Simulation summary

V₂Nb₂C₃ (space group C2/m)
functional: DFT (PBEsol)
K0: 240 GPa